First-principles data

B$_{2}$AsBi (P-4m2) was studied in PBEsol, where its average volume per atom equals 16.7 Å³/atom.
Within SevenNet-l3i5 (machine-learned potential), WVN (R3m) is found to have a polycrystalline shear modulus in the Voigt-Reuss-Hill approximation of 39.14 GPa, a VRH-averaged elastic modulus E of 111.8 GPa, a second-order elastic constant C$_{11}$ of 363.2 GPa, a second-order elastic constant C$_{12}$ of 261.5 GPa, a second-order elastic constant C$_{13}$ of 198.5 GPa and a second-order elastic constant C$_{33}$ of 320.3 GPa.
niningerite (magnesium monosulfide) was studied in PBEsol, where its ν$_{H}$ equals 0.216, its v$_{L}$ (polycrystal) equals 7.503 km/s, its shear sound speed (polycrystalline) equals 4.517 km/s and its elastic Debye temperature θ$_{D}$ equals 574.2 K.
Within LDA, half-Heusler HfPtGe is found to have an effective mass of electrons of 1.02 m_e.